According to r²SCAN, Hg4Ag4Pd (I4/mmm) has a calculated bandgap energy of 0.0 eV.

At the PET-OMat-S+D3(BJ) (machine-learned potential) level, Mg2NiBr6 (C2/m) shows an enthalpy of formation of -1.4 eV/atom.

According to r²SCAN, a Bi substitutional on Hg in AgHg2TlS4 (I-42m) (doped with 12.5% bismuth) has a calculated maximum gap around the Fermi energy of 0.250 eV and a calculated E_gap (HOMO-LUMO) of 0.000 eV.

According to r²SCAN, neutral Ge on the Si site in SnSiGe2 (Pmc21) (32-atom simulation cell, with respect to the elemental phases) has a formation energy of 0.0 eV.